Calculated properties

monoclinic HfZrO<sub>4</sub> (HZO) [Pc], La substitutional on Hf (La<sub>Hf</sub>), polar orthorhombic phase, Hf and Zr in alternate (001) planes, charge 0, spin 1/2, about C1 symmetry, nucleus: Zr with 7 O at 2.03 to 2.27 Å, 2.27 Å from the atom with the most spin by PBEsol on HSE06 geometries (remark: a lower, rearranged state exists; the defect's images may have set the spin's place) → quadrupole interaction constant eQV_zz/h for zirconium-91 -30.9 MHz, net spin within the atom's Voronoi cell -0.004 electrons
m-zirconium oxide, vacancy-F pair (V<sub>O</sub>–F<sub>O</sub>), charge 0, spin 1/2, on the O site with 4 Zr at a mean 2.21 Å and the O site with 3 Zr at a mean 2.09 Å, about C1 symmetry, nucleus: Zr with 7 O at 2.04 to 2.29 Å, 5.81 Å from the atom with the most spin by r2SCAN on HSE06 geometries (remark: not checked against measurements) → quadrupole interaction constant eQV_zz/h for zirconium-91 -23.7 MHz